| Compound | Case | Theory | Remark | Result |
|---|---|---|---|---|
| Mn_Al at the RhAl(110)/α-quartz SiO2(0001) coincidence interface with O-terminated SiO2 | area per solute 1.25 nm², supercell with 10:6 surface cells, rotation angle 0°, in-plane strains in SiO2 of 0.9% and -1.1% | RPBE | the same calculation in r2SCAN missed its lab check; an idealized interface, with no sites tried inside the SiO2; the partner has distorted; the conductor would break within itself first; the fracture surfaces are metastable; the bare oxygen-rich face may have a lower form | change in Griffith work of interfacial separation per solute atom (Rice-Wang, negative if embrittling), solute on the RhAl fracture surface -0.81 eV |
| rock salt GaN with Li on 8.33% of the cation sites and Ti on 16.7% of the cation sites | stress-free, one quasi-random Ga36Ti8Li4N48 cell | LDA | the same calculation in r2SCAN+rVV10 missed its lab check | energy difference from the wurtzite phase, E − E_wurtzite 473.6 meV per formula unit |
| dissociation of adsorbed AlH(CH3)2 into adsorbed Al(CH3)2 and H on the O-covered, Al-terminated RuAl(100) surface (16.7 O nm⁻²) | supercell area of 1.07 nm² | r2SCAN+rVV10//rev-vdW-DF2 | the same calculation in rev-vdW-DF2 missed its lab check on clean surfaces' barriers; the layer has a lower arrangement that the search missed; the surface itself rearranges; the layer rearranges into a lower form than its reference; only an estimate, as no saddle converged; it binds differently on the clean surface | transition-state energy relative to that on the clean surface, both referenced to the gas phase -1.38 eV |
| OH-terminated α-Al2O3(0001) with 15.3 bridging OH nm⁻² | band of the symmetric Hf-O stretch of O bonded to two Al and Hf (mixed with the Al-O stretch of O bonded to two Al and Hf; skeletal bend at Al bonded to six O; one mode per cell) at the reacting site after the step O-H* + O-Hf(OH)3* → (O)2Hf(OH)2* + H2O (earlier: HfCl4 binds at O-H and loses Cl as HCl, then H2O replaces the grafted group's Cl with OH, releasing HCl (three times)), 1.4 nm² surface cell | r2SCAN+rVV10 | not checked against measurements; the product may have lower forms | infrared band strength per cell for out-of-plane polarisation 58 km/mol |
| aqueous reduction [MoO3Cl2(H2O)]²⁻ + H⁺ + e⁻ → [MoOCl2(OH)3]²⁻ | - | ωB97M-V/SMD//B3LYP-D4 with no outer waters | this method missed its lab check; the method's mean absolute error on like measurements is 0.49 V | standard reduction potential vs. SHE 0.17 V |
| Sc,Mo-codoped polar orthorhombic Hf0.5Zr0.5O2 (Pca2₁) with 12.5% Sc and 6.25% Mo on the cation sites | relaxed lattice parameters and positions (zero stress), one Hf13Zr13Sc4Mo2O64 SQS, no configurational averaging | r2SCAN+rVV10 | not checked against measurements | mean electronic dielectric constant 5.08 |
| NH2-functionalized Si(100)-(2×1) with one NH2/H pair on each dimer, identically oriented throughout the row | reaction N-H* + Ti(NMe2)4 → N-Ti(NMe2)3* + HNMe2 (first ligand exchange), cell area 1.18 nm² | RPBE//r2SCAN+rVV10 | not checked against measurements | reactant adsorption energy (negative if bound) 0.54 eV; reaction energy from separated reactants to separated products 0.25 eV; ΔE_rxn from separated reactants to products still adsorbed on the surface 1.38 eV; desorption energy of the gas-phase product -1.13 eV |
| amorphous InGaZnO4 surface at a coverage of 6.9 OH per nm² | O atom (in C3H10NOSn; bonded to H and Sn, and to Ga of the surface) of the adsorbed product of the step O-SnMe(NMe2)2* + H2O → O-SnMe(NMe2)(OH)* + HNMe2 (earlier: SnMe(NMe2)3 binds at O-H and loses NMe2 as HNMe2), surface coverage 0.86 nm⁻² | HSE06 ΔSCF on r2SCAN+rVV10 geometries | its lab check passed, but had no case like this; one small patch, and a learned potential made the glass; the surface is metastable, as it has a lower form; the product may have lower forms | O 1s core ionization energy (relative to the vacuum level of the surface with no adsorbate, calibrated using one experimental peak) 536.43 eV; O 1s binding energy shift relative to the substrate peak 1.89 eV |